Calculated properties

With PBEsol, we obtain for a neutral vacant iron site (site 2 of 3) in orthorhombic Fe5Pt6Ni (space group #65) (36-atom simulation cell, with respect to the elemental phases) a formation energy of 1.63 eV.
With r2SCAN, we obtain for SiSe (space group Cmc21) a calculated band-gap energy of 0.64 eV.
Calculations on the (11-20) surface of CsIF6 (space group R-3) (4.1 Å film) with r2SCAN yield a surface energy σ of 0.11 J m-2.
With HSE06, we obtain for the (110) surface of HoAsO4 (space group I41/amd) (5.0 Å film) a largest atomic spin magnetic moment of 3.945 μ_B.
Calculations on cadmium replacing copper in orthorhombic SrCuO2 (space group #63) (substituted fraction x = 1/8) with HSE06 (remark: doubtful: this method may have relaxed the cell to another structure than the given one) yield an electronic density of states near the Fermi level (within about 0.4 eV) of 0.126 states/eV per atom.
With PBEsol, we obtain for Ca2CdAsSb (space group Cmc21) a CBM effective mass of 0.12 m_e.
With PBEsol, we obtain for the (001) surface of ZnInGa (space group C2/m) (6.0 Å film) (remark: doubtful) an electronic density of states near the Fermi level (within about 0.2 eV) of 0.400 states/eV per atom.
Calculations on monoclinic Ag2ZnCoTeO6 (space group #5) with EV93 yield a magnetic moment of 0.27 μB per atom.